First-principles data

the lithium cadmium tin telluride Li₂Cd₁₃Sn₂Te₁₆ (P4̄2m, #111) was studied in r2SCAN+rVV10, where its volume equals 34.7 Å³/atom.
Ba₇Na₂Si₂S₇ (P31m, #157) was studied in DFT (r2SCAN), where its net moment equals 0.00 μB/atom.